Q: What does r2SCAN ΔSCF on r2SCAN+rVV10 geometries give for a surface Ti atom (bonded to 4 O, and to N of the adsorbate; 0.9 Å below the adsorbate-free surface's top heavy atom) beside the adsorbed product of the step Hf(NMe2)3* → Hf(NMe2)2* + NMe2* (earlier: Hf(NMe2)4 dissociates at its bond to NMe2) on bare TiO2 anatase (101) surface (adsorption density 0.86 nm⁻²) (remark: its lab check passed, but had no case like this; the product may have lower forms; less sure, as electrons probably drifted into a level that the hole pulls down; less sure for a transition metal in a compound)?
A: The Ti 2p3/2 core-level shift with respect to the substrate line is -0.85 eV and the final-state component of the Ti 2p3/2 CLS (referenced to the substrate line) is 0.01 eV.

Q: What does r2SCAN ΔSCF on r2SCAN+rVV10 geometries give for a Ti atom (in C4H12N2Ti; bonded to 2 N, and to 3 O of the surface) of the adsorbed product of the step O-H* + O-Ti(NMe2)3* → (O)2Ti(NMe2)2* + HNMe2 (earlier: Ti(NMe2)4 binds at O-H and loses NMe2 as HNMe2) on amorphous Ta2O5 with 4.7 OH groups/nm² (adsorption density 0.79 nm⁻²) (remark: not checked against measurements; one small patch, and a learned potential made the glass; the surface is metastable, as it has a lower form; the product may have lower forms; less sure for a transition metal in a compound)?
A: The core-level Ti 2p3/2 binding-energy shift (relative to Ti bonded to 4 N in gaseous Ti(NMe2)4) is 0.38 eV, the initial-state part of the Ti 2p3/2 shift (relative to Ti bonded to 4 N in gaseous Ti(NMe2)4) is 1.15 eV and the final-state (screening) part of the Ti 2p3/2 shift (relative to Ti bonded to 4 N in gaseous Ti(NMe2)4) is -0.77 eV.

Q: What does PBEsol ΔSCF on r2SCAN+rVV10 geometries give for a Ti atom (in C9H21O3Ti; bonded to 3 O, and to O of the surface) of the adsorbed product of the step O-H* + Ti(OiPr)4 → O-Ti(OiPr)3* + iPrOH on hydroxylated wurtzite ZnO(10-10) (OH_t 3.0 nm⁻², OH_br 3.0 nm⁻², H2O 3.0 nm⁻²) (adsorption density 0.75 nm⁻²) (remark: not checked against measurements; the product may have lower forms; less sure, as electrons probably drifted into a level that the hole pulls down; less sure for a transition metal in a compound)?
A: The core-level Ti 2p3/2 binding-energy shift (relative to Ti bonded to 4 O in gaseous Ti(OiPr)4) is -1.02 eV.

Q: What does r2SCAN ΔSCF on r2SCAN+rVV10 geometries give for a surface Ti atom (bonded to 5 N, and to N of the adsorbate; 0.1 Å below the adsorbate-free surface's top heavy atom) beside intact adsorbed SiH3(NMe2) on bare TiN(100) (coverage 0.86 per nm²) (remark: its lab check passed, but had no case like this)?
A: The Ti 2p3/2 core-level shift with respect to the substrate line is 0.03 eV, the Ti 2p3/2 BE shift from the substrate line (initial-state part only) is 0.11 eV and the final-state component of the Ti 2p3/2 CLS (referenced to the substrate line) is -0.08 eV.

Q: What does r2SCAN ΔSCF on r2SCAN+rVV10 geometries give for a Ti atom (in C6H18N3Ti; bonded to 3 N, and to 3 Ir of the surface) of the adsorbed product of the step Ti(NMe2)4 → Ti(NMe2)3* + NMe2* on bare Ir(111) surface (adsorption density 0.98 nm⁻²) (remark: not checked against measurements; the product may have lower forms; less sure for a transition metal in a compound)?
A: The core-level Ti 2p3/2 binding-energy shift (relative to Ti bonded to 4 N in gaseous Ti(NMe2)4, after adding the adsorbate-free surface's work function) is -0.18 eV, the initial-state part of the Ti 2p3/2 shift (relative to Ti bonded to 4 N in gaseous Ti(NMe2)4, after adding the adsorbate-free surface's work function) is 2.50 eV and the final-state (screening) part of the Ti 2p3/2 shift (relative to Ti bonded to 4 N in gaseous Ti(NMe2)4, after adding the adsorbate-free surface's work function) is -2.68 eV.

Q: What does r2SCAN ΔSCF on r2SCAN+rVV10 geometries give for a Ti atom (in Cl3Ti; bonded to 3 Cl, and to 2 Ge of the surface) of the adsorbed product of the step TiCl4 → TiCl3* + Cl* on bare Ge(100), with buckled dimers (p(2×2)) (coverage 0.78 per nm²) (remark: not checked against measurements; the product may have lower forms; less sure, as electrons probably drifted into a level that the hole pulls down; less sure for a transition metal in a compound)?
A: The Ti 2p3/2 binding energy shift relative to Ti bonded to 4 Cl in gas-phase TiCl4 is -4.35 eV and the core-hole screening part of the Ti 2p3/2 CLS relative to Ti coordinated to 4 Cl in an isolated TiCl4 molecule is -3.30 eV.

Q: What does RPBE ΔSCF on r2SCAN+rVV10 geometries give for a surface Ti atom (bonded to 5 Si, and to Br of the adsorbate; 0.1 Å above the adsorbate-free surface's top heavy atom) beside adsorbed atomic Br on bare C54-TiSi2(001) (coverage 0.64 per nm²) (remark: its lab check passed, but had no case like this; the thin slab distorts; the surface is metastable, as it has a lower form; includes a rearrangement of the slab; a bond of the surface opens)?
A: The Ti 2p3/2 core-level shift with respect to the substrate line is 0.76 eV.

Task: estimate the r2SCAN ΔSCF on r2SCAN+rVV10 geometries result for a Ti atom (bonded to 4 N) of intact adsorbed Ti(NMe2)4 on bare W(110) surface (adsorption density 0.88 nm⁻²) (remark: not checked against measurements; at best metastable, as a reacted form is lower; less sure for a transition metal in a compound).
Answer: core-level Ti 2p3/2 binding-energy shift (relative to Ti bonded to 4 N in gaseous Ti(NMe2)4, after adding the adsorbate-free surface's work function) -0.89 eV, initial-state part of the Ti 2p3/2 shift (relative to Ti bonded to 4 N in gaseous Ti(NMe2)4, after adding the adsorbate-free surface's work function) 2.01 eV and final-state (screening) part of the Ti 2p3/2 shift (relative to Ti bonded to 4 N in gaseous Ti(NMe2)4, after adding the adsorbate-free surface's work function) -2.90 eV